r2SCAN ΔSCF on r2SCAN+rVV10 geometries run on hydroxylated α-quartz SiO2(0001) (9.7 geminal OH/nm²), C atom (in CH2O; bonded to 2 H and O, and to O of the surface) of reacted HCHO (turned into CH3O2 (with OH from the slab, on Si)), surface coverage 0.70 nm⁻² (remark: its lab check passed, but had no case like this; other products may be lower) finished: C 1s binding energy (referenced to the vacuum level of the adsorbate-free surface, calibrated to one measured line) = 293.85 eV